Computed values

## trigonal Fe5Pt [P-3m1]
r²SCAN results
bulk modulus: 195 GPa

## tetragonal LiCuO2 [I41/a]
r2SCAN+U results
bulk modulus: 97 GPa

## orthorhombic K3OsNb2O6(BO3)2 [Amm2]
r²SCAN results
bulk modulus: 161 GPa

## orthorhombic PbFe2TeO6 [Cmc21]
r2SCAN+U results
bulk modulus: 91 GPa

## tetragonal La8Fe4Ti4SiAs3N12 [P4mm]
r²SCAN results
bulk modulus: 112 GPa

## triclinic CuMn2WO6 [P1]
r2SCAN+U+rVV10 results
bulk modulus: 119 GPa

## cubic TiMnRuAl [F-43m]
r²SCAN results
bulk modulus: 135 GPa

## monoclinic Y2PtZrO6 [C2/m]
r²SCAN results
bulk modulus: 180 GPa

## Mg4VO5 [R-3m]
r2SCAN+U results
bulk modulus: 170 GPa

## tetragonal Ta2WC2 [I4/mmm]
PBEsol results
bulk modulus: 314 GPa

## tetragonal Cs2HgSnTe4 [I-42m]
r2SCAN+rVV10 results
bulk modulus: 19 GPa

## monoclinic CoPd5Pb2Bi2Se4 [C2]
r²SCAN results
bulk modulus: 58 GPa

## Li3Sc3MgCu4Ga4 [R3m]
PBEsol results
bulk modulus: 80 GPa

## tetragonal MnMoO4 [I41md]
r²SCAN results
bulk modulus: 155 GPa

## BaPd4Sn12 [Im-3]
r²SCAN results
bulk modulus: 73 GPa

## tetragonal V6InSn [P4/mmm]
r²SCAN results
bulk modulus: 127 GPa